DFT results

[DFT (PBEsol)] a single W adatom on W(110) with Pt in a quarter of its top layer (remark: the same calculation in r2SCAN+rVV10 missed its lab check on metal adatoms; the added element's arrangement is assumed): atomic adsorption energy with respect to the isolated atom (negative means binding) = -7.811 eV
[r2SCAN+rVV10] single Co adatom on bare CoSi2(111), ending in a Si-Co-Si trilayer (remark: this method missed its lab check on metal adatoms): atomic adsorption energy with respect to the isolated atom (negative means binding) = -5.519 eV
[RPBE] single Ru adatom on one layer of pseudomorphic W on Mo(110) (remark: the same calculation in r2SCAN+rVV10 missed its lab check on metal adatoms; the added element's arrangement is assumed): atomic adsorption energy with respect to the isolated atom (negative means binding) = -6.173 eV
[r2SCAN+rVV10] one adsorbed Ir atom on a (0001)-oriented Ru substrate compressed by 1.5% along both in-plane directions (remark: this method missed its lab check on metal adatoms): atomic adsorption energy with respect to the isolated atom (negative means binding) = -5.981 eV
[r2SCAN+rVV10] a single Ir adatom on Rh(111) under 3% of biaxial compression (remark: this method missed its lab check on metal adatoms; the program warned about an electronic state; functionals disagree on its spin; the slab's magnetism may be an artefact): atomic adsorption energy with respect to the isolated atom (negative means binding) = -5.051 eV
[DFT (PBEsol)] single Mo adatom on 1.5% biaxially tensile-strained Cu(100) (remark: the same calculation in r2SCAN+rVV10 missed its lab check on metal adatoms): atomic adsorption energy with respect to the isolated atom (negative means binding) = -3.201 eV
[r2SCAN+rVV10] single In adatom on the Co(0001) surface (remark: this method missed its lab check on metal adatoms): atomic adsorption energy with respect to the isolated atom (negative means binding) = -3.200 eV
[rev-vdW-DF2] one iridium atom adsorbed on the bare (0001) face of β-phase Si3N4 (remark: the same calculation in r2SCAN+rVV10 missed its lab check on metal adatoms; the surface is metastable, as it has a lower form): atomic adsorption energy with respect to the isolated atom (negative means binding) = -6.217 eV
[RPBE] single adsorbed Ir atom on Ir(111) surface-alloyed with Ga to 25% of the top layer (remark: the same calculation in r2SCAN+rVV10 missed its lab check on metal adatoms; the added element's arrangement is assumed): atomic adsorption energy with respect to the isolated atom (negative means binding) = -4.899 eV
[r2SCAN+rVV10] a single W adatom on Re(0001) (remark: this method missed its lab check on metal adatoms): atomic adsorption energy with respect to the isolated atom (negative means binding) = -6.454 eV
[RPBE] single copper adatom on Ta(110) whose surface layer is a quarter Zn (remark: the same calculation in r2SCAN+rVV10 missed its lab check on metal adatoms; the added element's arrangement is assumed): atomic adsorption energy with respect to the isolated atom (negative means binding) = -3.096 eV
[RPBE] single Sn adatom on the Ag(111) surface (remark: the same calculation in r2SCAN+rVV10 missed its lab check on metal adatoms): atomic adsorption energy with respect to the isolated atom (negative means binding) = -2.245 eV